Calculated properties

At the DFT-PBEsol level, Nb substituting for Si in A15 Mo3Si (space group Pm-3n) (12.5% Nb) shows a DOS within ~0.4 eV of EF of 0.556 states/eV per atom. At the HSE06+D3(BJ) level, Hf₂TaSe₃Te₃ (space group Cm) shows a DOS within ~0.4 eV of EF of 0.306 states/eV per atom. According to mTASK, substitutional tungsten on the molybdenum site in UMoC₂ (space group Pnma) (doped with 25% tungsten) has a DOS within ~0.4 eV of EF of 0.827 states/eV per atom. At the DFT-PBEsol level, a neutral aluminum-on-gallium antisite (site 3 of 3) in Sc₂Ga₈Al (space group P4/mmm) (44 atoms/cell) shows a DOS within ~0.4 eV of EF of 0.365 states/eV per atom. According to TM, HfTa₂Rh₃Zn₆ (space group Cmm2) has a DOS within ~0.4 eV of EF of 0.499 states/eV per atom. At the hybrid DFT (HSE06) level, a neutral tungsten vacancy (site 3 of 3) in W₃Rh₅ (space group Amm2) (32 atoms/cell) shows a DOS within ~0.4 eV of EF of 0.569 states/eV per atom. According to r²SCAN+D3(BJ)-ATM, a neutral Mg-on-Rh antisite in Mg2RhIn3 (space group Pmma) (24-atom cell) has a DOS within ~0.4 eV of EF of 0.278 states/eV per atom. At the DFT (r2SCAN) level, substitutional zinc on the mercury site in Cs₂HgF₅ (space group P4/mmm) (site fraction 1/4) shows a DOS within ~0.4 eV of EF of 0.445 states/eV per atom. According to r²SCAN+rVV10, a neutral Cu vacancy (site 2 of 3) in AuCu6Sn5 (space group P-6m2) (36-atom cell) has a DOS within ~0.4 eV of EF of 0.355 states/eV per atom. According to r²SCAN+rVV10, a neutral platinum-on-iron antisite (next to 6 Ni, 4 Pd and 2 Pt) in Fe₃PtPd₃Ni₅ (space group Pm) (24 atoms/cell) has a DOS within ~0.4 eV of EF of 0.709 states/eV per atom, a spin polarization ratio near the Fermi energy of -57.16 %, a total magnetic moment per cell of 26.6 μ_B and a largest on-site spin moment of 3.391 μ_B. According to DFT-PBEsol, substitutional lead on the molybdenum site (next to 8 Mo) in W₃Mo₅ (space group Im3̄m) (site fraction 1/20) has a DOS within ~0.4 eV of EF of 0.546 states/eV per atom. At the DFT (LDA) level, MoSiC2 (space group P-4m2) shows a DOS within ~0.4 eV of EF of 0.640 states/eV per atom. According to DFT-PBEsol, a neutral H interstitial in SrIn6Ga2 (space group P4/mmm) (36-atom cell) has a DOS within ~0.4 eV of EF of 0.418 states/eV per atom. At the r²SCAN+rVV10 level, substitutional platinum on the rhodium site in Nb₆FeRh (space group Pm3̄) (site fraction 1/4) (remark: doubtful: the average over energy may be far from the value at the Fermi level itself, and can even change the other way) shows a DOS within ~0.4 eV of EF of 0.754 states/eV per atom. At the DFT (r2SCAN) level, HfPt8 (space group C2/m) shows a DOS within ~0.4 eV of EF of 0.810 states/eV per atom. At the hybrid DFT (HSE06) level, Au₅SiSb (space group P4/mmm) shows a DOS within ~0.4 eV of EF of 0.238 states/eV per atom.